compound	symmetry	theory	rigidity modulus [GPa]	tensile modulus [GPa]	experimental value
monoclinic SrLaO2(O2)	Cm	r2SCAN meta-GGA	27	71	-
orthorhombic LiCuP2N4	C222_1	r2SCAN meta-GGA	104	262	-
Ga3AsS3	Cm	r²SCAN+rVV10	31	78	-
rhombohedral RhIr6	R-3	r2SCAN meta-GGA	230	571	-
filled skutterudite LaFe4Sb12	-	r2SCAN meta-GGA	63	146	shear modulus = 57 GPa (skutterudite, 298 K, 99% dense), Young's modulus = 141 GPa (skutterudite, 298 K, 99% dense)
Na2Sr4(O2)5	C2/m	r2SCAN meta-GGA	37	95	-
Maddrell's salt (NaPO3)	P21/c	r2SCAN meta-GGA	28	69	-
cubic La4AlTe3	Pm-3m	r2SCAN meta-GGA	29	74	-
RbV4O10	Immm	r2SCAN meta-GGA	18	47	-
trigonal HgMnTeO6	P-31c	r²SCAN+U	36	100	-
Ru2NbSn	I4/mmm	r2SCAN meta-GGA	94	248	-
NiRuSbTe3	P21	r2SCAN meta-GGA	55	136	-